Q: What does r2SCAN give for the recoil ejection of Cl from the surface of OH-terminated a-InGaZnO$_{4}$, reconstructed, then dosed with HCl at 3.4 nm⁻² (outermost Cl atom with 1 Cl-Zn bond to the surface, recoil along the outward surface normal, 1.16 nm² cell, 0 K) (remark: a learned potential made the glass)?
A: The length of the Cl-Zn bond anchoring it to the surface prior to recoil is 2.18 Å, the Bader partial charge on the recoil chlorine atom before it is kicked is -0.66 e and the mean Bader charge on the bonded Zn neighbors before the kick is 1.24 e.